Crystal  Space group  Case  Method  Remark  Result
UO3  Pm-3m  interstitial U, in equilibrium with the phases into which the crystal would decompose  r2SCAN with HSE06 band edges  further charges may be stable; The perfect crystal gains by a distortion that a defect or a carrier set off in another calculation, so it is probably unstable at 0 K, and these numbers are for the undistorted form  formation energy with Fermi level at valence band top (charge +6) -8.42 eV; formation energy with Fermi level at valence band top (charge +5) -6.87 eV; formation energy with Fermi level at valence band top (charge +4) -4.88 eV; formation energy with Fermi level at valence band top (charge +3) -3.15 eV
rock-salt HgSe  Fm-3m  (110) surface, ending in HgSe over HgSe  DFT-r2SCAN  -  tensile surface stress averaged over directions 0.6 N/m
pyrite-type CdS$_{2}$  -  Cl at the S position  r2SCAN with HSE06 band edges  further charges may be stable  transition level above valence band (0/-1) 0.58 eV; transition level below conduction band (0/-1) 1.61 eV
Mn$_{2}$Se$_{2}$S  R-3m, #166  -  r2SCAN+rVV10  -  calculated layer band gap 0.00 eV; calculated layer gap of one spin 1.21 eV
GaGeO$_{3}$  P-31m, #162  O vacancy  DD-RSH-CAM  -  transition level above valence band (+2/+1) 2.58 eV; transition level below conduction band (+2/+1) 2.88 eV; transition level above valence band (+1/0) 2.83 eV; transition level below conduction band (+1/0) 2.62 eV
NiCl2  R-3m  -  DFT-HSE06  -  calculated layer band gap 4.22 eV
Tm$_{4}$O$_{4}$(BO$_{3}$)Cl  P2$_{1}$/c, #14  B vacancy  r2SCAN with HSE06 band edges  4f levels left out  transition level above valence band (+2/+1) 0.53 eV; transition level below conduction band (+2/+1) 6.00 eV; transition level above valence band (+1/0) 1.43 eV; transition level below conduction band (+1/0) 5.10 eV; transition level above valence band (0/-1) 2.02 eV; transition level below conduction band (0/-1) 4.51 eV
spinel MgSc$_{2}$S$_{4}$  -  neutral Mg vacancy, magnesium chemical potential at its upper limit  DFT-r2SCAN  -  unrelaxed formation energy 6.23 eV; change of net moment 0.0 μB